Calculated properties

According to rev-vdW-DF2, HCO adsorbed on Rh(211) precovered with 1.7 (EtCp) per nm² (1.78 nm² cell) has a shortest bond from adsorbate C to surface Rh of 1.91 Å, a shortest bond from adsorbate O to surface Rh of 2.13 Å, a C-H bond length within the adsorbate of 1.12 Å and a C-O bond length within the adsorbate of 1.26 Å.